First-principles data

1. HgSb2O6 (P-31m), (0001) surface: r2SCAN+rVV10 IP 7.49 eV
2. 35% BP-alloyed BAs:Be (N_Be = 10^19.25 cm⁻³, T_growth = 900 °C, anion share = 0.6): r2SCAN EA − EV 0.0556 eV
3. PtPb (P63/mmc), (10-10) surface: RPBE energy of hydrogen adsorption with the revised Perdew–Burke–Ernzerhof (RPBE) functional -0.43 eV, ΔE_CO* (RPBE) -1.20 eV, H adsorption energy minus CO adsorption energy (RPBE) 0.77 eV
4. GeSe (Cmc2_1): r2SCAN+D4 interlayer slip barrier per unit area 4.69 meV Å⁻²
5. La3AsS3 (Pnma): HSE06 calculated smallest direct band-gap energy Eg,dir 0.91 eV
6. Si: silicon with 1 C, 1 P and 1 H added, and 1 Si removed, in charge state +2, structure 597d4f: r2SCAN energy change from the start 0.02 eV
7. 11% ZnSe-alloyed ZnTe:Li (N_Li = 10^17.3 cm⁻³, T_growth = 1000 °C, anion share = 0.8): HSE (33% exact exchange) with PBEsol spin-orbit shift EA − EV 0.0488 eV
8. Ti2WAl2C4 (P-6m2): r2SCAN formation energy per atom -0.51 eV atom⁻¹
9. CsAu5Sn4 (P-3m1): PBE formation energy per atom -0.12 eV atom⁻¹
10. Bi2LaBa3 (Immm), (001) slab: PBE γ_surf 0.27 J/m²
11. +1% strained surface with H–Si(NH)–Si–NH2 dimers: PBE steric and strain contribution to the energy 1.16 eV per dimer, ionization potential (IP) 4.06 eV
12. Na3B7O12 (I-43d): r2SCAN calculated VBM–CBM gap 5.54 eV
13. Nb6TiS8 (Pmma): a learned potential, on a structure that the potential relaxed and DFT didn't V_MLIP (MLIP-relaxed geometry, not DFT-relaxed) 16.03 Å3/atom, energy of formation ΔEf from a machine-learned interatomic potential at the geometry optimized with that potential rather than DFT -1.239 eV atom⁻¹, ML-potential decomposition energy (negative if stable, structure relaxed by the potential and not by DFT) 34 meV atom⁻¹
14. Pd12Zr4H (P3m1), no spin: r2SCAN calculated VBM–CBM gap 0.00 eV
15. BeB2O4 (R-3): HSE06 calculated smallest direct band-gap energy Eg,dir 9.61 eV
16. 4H-SiC, doped with 10^20.2 cm⁻³ Al, grown at 2000 °C with anion share 1: r2SCAN log10 of the p-type carrier density in 1/cm³ 19.77, EA − EV 0.160 eV, log₁₀(compensating charge density/cm⁻³) 15.68, supersaturation Δμ -0.281 eV
17. Pt6LaB2 (P6/mmm): r2SCAN formation energy per atom -0.77 eV atom⁻¹
18. Zr5Sn13O36 (P-1): HSE06 calculated VBM–CBM gap 4.23 eV
19. CaBeF4 (I41/amd): a learned potential, on slabs that it relaxed and DFT didn't Wulff-averaged surface energy from slabs optimized by a machine learning interatomic potential without DFT relaxation 0.63 J/m², percentage area of the dominant form in the equilibrium habit, from slabs optimised with a machine-learned interatomic potential and not DFT 55 %, Wulff shape flatness (MLIP-relaxed slabs, no DFT relaxation) 1, elongation of the Wulff construction from slabs optimized with a machine learning interatomic potential but not with DFT 1.61, ECS sphericity from MLFF-relaxed slabs without DFT relaxation 0.88
20. ZnK2Ge2O6 (C222_1): r2SCAN atomic volume 15.4 Å3/atom
21. BaBrCl (P4/nmm): r2SCAN calculated VBM–CBM gap 5.23 eV
22. Y2Te3 (C2/m): a search for surface states (r2SCAN) calculated energy range of the band gap covered by surface states 0.00 eV, calculated band gap narrowing due to occupied surface states 0.00 eV, calculated extension of empty surface states into the gap from the conduction band edge 0.00 eV
23. CsVO4H2 (Fdd2): r2SCAN total magnetic moment per atom 0.00 μ_B/atom
24. matlockite PbClF, (001) slab: r2SCAN+rVV10 γ_surf 0.28 J/m²